Formula, Space group, Method, Calculated electronic band gap [eV], experiment
rhombohedral Bi2 Sn3 Te6, "R-3m, rhombohedral", DFT-HSE06, 0.56, -
MoO3, Pbcn, DFT-HSE06, 2.69, MoO3 (Pnma): band gap = 2.9 eV